Simulation summary

Formula & Space group & Case & Theory & Remark & Result \\
\hline
short-circuited Ru(0001)/Hf$_{0.5}$Zr$_{0.5}$O$_2$(111)/Ru(0001) capacitor with a polar Pca2_1 film & - & 6 cation planes thick, ordered alloy, hcp Ru strained to fit the film, abrupt single-domain model, polarization counted from cubic fluorite, with 1 O removed for each outermost cation at its top interface, at the bottom electrode & LDA on r2SCAN+rVV10 geometries & the same calculation in r2SCAN+rVV10 missed its lab check; includes any change in the interface's bonding & change in electron Schottky barrier height on polarization reversal (P away from minus toward the electrode) -0.22 eV \\
anatase TiO2 & I41/amd & Ge on Ti's site & DD-RSH-CAM & - & PL band width W(300 K) for electron capture by the +1 state 0.81 eV \\
Rh(CO)2 adsorbed on Rh(111) & - & - & rev-vdW-DF2 & - & d$_{min}$(Rh_ads-Rh_surf) 2.52 angstrom; minimum adsorbate–surface C–Rh distance 2.01 angstrom; d_Rh–C of the adsorbed species 1.92 angstrom; length of the longest C-O bond within the adsorbed species 1.24 angstrom; d_Rh–O of the adsorbed species 2.17 angstrom \\
wurtzite-type CoO(0001) surface with a bridging OH coverage of 5.7 nm⁻² (model of the native oxide of Co) & - & reaction OH* + aniline → NHPh* + H2O, 10 Pa gas pressure, 1.40 nm² cell & transition-state theory on r2SCAN+rVV10 & not checked against measurements & Arrhenius activation energy for product desorption into the gas phase at 250 °C 0.81 eV; lg(A/s⁻¹), desorption of the gaseous product, T = 250 °C 16.5; log10 of the rate coefficient for desorption of the gaseous product in s⁻¹ at 250 °C 8.7 \\
hafnium oxide & P2$_1$/c & baddeleyite phase, a < b < c, β = 100°, uniaxial compression along [001], all other stress components relaxed & DFT (PBEsol) & the structure may change to another form before the highest stress & compressive true stress σ$_{true}$ at 13.5% compressive strain 18.7 GPa; compressive true stress σ$_{true}$ at 14% compressive strain 19.0 GPa; compressive true stress σ$_{true}$ at 14.5% compressive strain 19.4 GPa; compressive true stress σ$_{true}$ at 15% compressive strain 21.0 GPa; compressive true stress σ$_{true}$ at 15.2% compressive strain 22.0 GPa; compressive true stress σ$_{true}$ at 15.5% compressive strain 23.1 GPa \\
the gas-phase dissociative ionization e⁻ + Ta(O)Me → TaMe⁺ + O + 2 e⁻ & - & - & ωB97M-V//ωB97X-D3(BJ) & not checked against measurements; spin-contaminated & thermochemical threshold E$_{th}$(0 K) 14.81 eV \\
isolated Ne⁰–Sr⁰ atom pair & - & ΔE = E$_{pair}$ − ΣE_atom, lowest electronic state identified & scalar-relativistic Hartree-Fock & not checked against measurements & interaction potential at an internuclear distance of 0.5 Å 806.8 eV; interaction potential at an internuclear distance of 0.6 Å 472.4 eV; interaction potential at an internuclear distance of 0.7 Å 277.0 eV; interaction potential at an internuclear distance of 0.8 Å 167.1 eV; interaction potential at an internuclear distance of 0.9 Å 105.6 eV; interaction potential at an internuclear distance of 1 Å 70.09 eV \\
carbon-depositing step CNH* → NH* + C* on the (111) face of iridium & - & - & rev-vdW-DF2 & this method missed its lab check & E$_a$ from the adsorbed reactant 1.78 eV \\